Calculated properties

Formula  Space group  System  Method  Result
Ca2AsH  P4/nmm  -  DFT-PBEsol  softest optical mode frequency at q = 0 (negative if unstable) 91.73 cm-1; mean high-frequency relative permittivity 8.999; long-wavelength index of refraction (isotropic average) 3.000
Fe5TiB2  Immm  -  PET-OMat-S (machine-learned potential)  softest optical mode frequency at q = 0 (negative if unstable) 109.0 cm-1
Sn3Si2GeN8  Cm  -  DFT-PBEsol  softest optical mode frequency at q = 0 (negative if unstable) 99.05 cm-1
NbTaTe  P4mm  -  HSE06+D3(BJ)  softest optical mode frequency at q = 0 (negative if unstable) 45.89 cm-1
Pt3Cu7  Amm2  -  EAM (force field)  softest optical mode frequency at q = 0 (negative if unstable) 78.37 cm-1
NiFe3Mn4  I4/mmm  -  rVV10  softest optical mode frequency at q = 0 (negative if unstable) 188.0 cm-1
CoPd3Pt3  R3m  -  SevenNet-0 (machine-learned potential)  softest optical mode frequency at q = 0 (negative if unstable) 28.59 cm-1
Co4Ir3  Immm  -  SevenNet-0 (machine-learned potential)  softest optical mode frequency at q = 0 (negative if unstable) 49.43 cm-1
Zn5Pb2S7  R3m  -  DFT-PBEsol  softest optical mode frequency at q = 0 (negative if unstable) -30.96 cm-1
KInF3  R-3  -  DFT-PBEsol  softest optical mode frequency at q = 0 (negative if unstable) 60.47 cm-1
Zn4FeZr5  P4/mmm  -  DFT (LDA)  softest optical mode frequency at q = 0 (negative if unstable) 35.66 cm-1
HgPbBaO2I2  Cm  -  MACE-MPA-0+D3(BJ) (machine-learned potential)  softest optical mode frequency at q = 0 (negative if unstable) 42.00 cm-1
LaSO  Cmce  -  DFT-PBEsol  softest optical mode frequency at q = 0 (negative if unstable) 67.51 cm-1; mean high-frequency relative permittivity 6.071; long-wavelength index of refraction (isotropic average) 2.464
NiRh6Mg  C2/m  -  PET-OMat-S (machine-learned potential)  softest optical mode frequency at q = 0 (negative if unstable) 113.1 cm-1
Ga2CS  P-4m2  -  PET-OMat-S (machine-learned potential)  softest optical mode frequency at q = 0 (negative if unstable) 146.7 cm-1
Ga6InP7  I-4m2  -  PET-OMat-S (machine-learned potential)  softest optical mode frequency at q = 0 (negative if unstable) 53.02 cm-1
Ru2LaGe  Cmcm  -  PET-MAD-S 1.6 (machine-learned potential)  softest optical mode frequency at q = 0 (negative if unstable) 61.57 cm-1
Al3Ga2InN6  P3m1  -2.25% biaxial strain in the (0001) plane, other dimensions held  DFT-PBEsol  softest optical mode frequency at q = 0 (negative if unstable) 66.74 cm-1
PtTiSr2O6  I4/m  -  SevenNet-l3i5+D3(BJ) (machine-learned potential)  softest optical mode frequency at q = 0 (negative if unstable) -52.20 cm-1
NbZn2  I4/mmm  -  DFT-PBEsol  softest optical mode frequency at q = 0 (negative if unstable) 156.3 cm-1
In3AuTi4  P4/mmm  -  SevenNet-l3i5 (machine-learned potential)  softest optical mode frequency at q = 0 (negative if unstable) 43.48 cm-1
TlGaSSe  P63mc  -  MACE-MPA-0+D3(BJ) (machine-learned potential)  softest optical mode frequency at q = 0 (negative if unstable) 13.59 cm-1
C2H7N3O2  P-1  -  HSE06+D3(BJ)  softest optical mode frequency at q = 0 (negative if unstable) 66.81 cm-1
Cs2HI  P4/mbm  -0.5% biaxial strain in the (001) plane  PET-OMAD-S+D3(BJ) (machine-learned potential)  softest optical mode frequency at q = 0 (negative if unstable) -33.17 cm-1